| Formula | Space group | Functional | Energy of formation [eV per atom] | expt. |
|---|---|---|---|---|
| CuI2O6 | P2_1/m, #11 | r2SCAN+rVV10 | -0.46 | CuI2O6 (monoclinic): formation enthalpy -411 kJ/mol |
| CCo2RuY | P4/mmm, #123 | r2SCAN meta-GGA | -0.10 | - |
| CoZn5 | Cmmm, #65 | r2SCAN meta-GGA | 0.00 | - |
| C20H24N2 | P-1, #2 | r2SCAN+rVV10 | -0.06 | - |